DFT results

Task: estimate the AMSET without the carriers' screening of phonons (r2SCAN's bands fitted to HSE06's, with spin-orbit coupling) result for SrIn$_{2}$N$_{2}$ (space group #166).
Answer: fraction of hole scattering due to polar phonons in the pure crystal at 300 K 92 %, best-to-worst-axis S²σ ratio at 300 K from AMSET, at the hole concentration that maximises the best-axis S²σ 10.9, maximum p-type power factor along the best axis at 300 K from AMSET 23.9 μW/(cm K²), AMSET electrical conductivity at 300 K for a hole concentration of 10¹⁹ cm⁻³ 138 S/cm and μ$_{p}$ from AMSET at 300 K and 10¹⁹ holes/cm³ 86 cm²/Vs

Q: What does hybrid DFT (HSE06) give for Ca$_{4}$PdO$_{6}$ (space group #167)?
A: The calculated minimum direct band gap is 3.59 eV.

Q: What does DFT (r2SCAN) give for PbNb$_{8}$O$_{14}$ (space group #55)?
A: The volume per atom is 12.3 Å^3/atom.

Q: What does r2SCAN+rVV10 give for Sr$_{2}$La$_{2}$MgTi$_{3}$O$_{12}$ (space group #1)?
A: The modulus of elasticity in shear is 89 GPa and the elastic modulus is 228 GPa.

Task: estimate the r2SCAN+rVV10 result for Dy$_{3}$CuSiS$_{7}$ (space group #173).
Answer: volume per atom 19.7 Å^3/atom

Task: estimate the Slack's formula on r2SCAN's elastic constants result for CaSc$_{2}$O$_{4}$ (calcium scandate) (space group #62).
Answer: lattice thermal conductivity at 300 K from the Slack model 10.7 W/mK

Q: What does r2SCAN+U give for CrGeO4 (space group Cmmm)?
A: The site magnetic moment (max.) is 1.91 Bohr magnetons, the magnetization is 0.41 T, the abs(P(E$_{F}$)) is 100 % and the energy of the lowest non-ferromagnetic order relative to the ferromagnetic state is 23 meV per magnetic atom.

Q: What does r2SCAN, from the Fermi surface give for YAl$_{3}$Ge$_{3}$ (space group #194)?
A: The average Drude plasma frequency is 1.96 eV.

Q: What does phonons at Γ and the response to a field (r2SCAN) give for Zn$_{2}$Si$_{2}$SbAs$_{3}$ (space group #5)?
A: The total (electronic + ionic) dielectric constant passed to AMSET is 13.5 and the effective energy of the polar optical phonons is 32 meV.

Task: estimate the Boltzmann equation in the hybrid HSE06, with Hg's mass set to 65 result for Cu$_{2}$HgSiTe$_{2}$Se$_{2}$ (space group #42) (temperature: 300, mass of: Hg, mass: 65.0).
Answer: proportion of lattice thermal conductivity due to interband phonon tunnelling at 300 K (Boltzmann transport, HSE06, modified mass for one element) 9.54 %, four-phonon scattering fraction for heat-carrying phonons at 300 K (BTE, HSE06, one element's mass changed) 30.6 %, 50% heat accumulation mean free path Λ$_{50}$ at 300 K from the Boltzmann transport equation (HSE06, mass substitution on one element) 40.1 nm, κ$_{lat}$(300 K) along the a axis from the BTE with HSE06 force constants and mass substitution on one element 1.51 W/mK, lattice thermal conductivity along the b axis at 300 K from the Boltzmann transport equation in HSE06 with the atomic mass of one element changed 1.27 W/mK and κ$_{ph}$ parallel to c at 300 K from the Peierls–Boltzmann equation at the HSE06 level, with one element assigned a different mass 1.23 W/mK

Q: What does DFT (r2SCAN) give for BaIn$_{5}$ (space group #191)?
A: The calculated E$_{g}$ is 0.00 eV.

Q: What does DFT (r2SCAN) give for Pd$_{5}$Se$_{2}$ (space group #15)?
A: The resistivity ρ at 300 K is 107.4 μΩ·cm.